First-principles data

Compound  Symmetry  Theory  Result  experiment
wurtzite gallium monoarsenide  -  PBE0  calculated electronic band gap 1.44 eV  GaAs (sphalerite, F-43m): band gap 1.42 eV (298 K)
PbVO₄  I4₁/amd, no. 141  DFT (PBE)  average volume per atom 14.6 Å³/atom  -